First-principles data

1. SnSeTe, sheet: PBEsol minimum optical phonon frequency ω_min at the Γ point (imaginary modes negative) 81.05 cm⁻¹
2. TiSiC2 (P3m1): MACE-MPA-0+D3(BJ) (machine-learned potential) minimum optical phonon frequency ω_min at the Γ point (imaginary modes negative) 90.37 cm⁻¹
3. double perovskite Sr2AlSbO6: PBE minimum optical phonon frequency ω_min at the Γ point (imaginary modes negative) -90.17 cm⁻¹, direction-averaged optical dielectric constant 4.000, long-wavelength index of refraction (isotropic average) 2.000, birefringence (ne − no) 0.000
4. ordered Ga0.5Al0.5P (P-4m2): r2SCAN minimum optical phonon frequency ω_min at the Γ point (imaginary modes negative) 130.0 cm⁻¹